Calculated properties

Ti₂SnHfO₈ in P2, No. 3 by DFT-PBEsol → density 5.711 g/cm³, mean distance to the nearest neighbour 1.946 Å, lattice constant a 5.449 Å, lattice constant b 5.460 Å, lattice constant c 5.756 Å, β of the conventional cell 117.8 °
SbB2N3 in C2/m by DFT-PBEsol (remark: doubtful) → density 3.857 g/cm³, lattice constant a 13.84 Å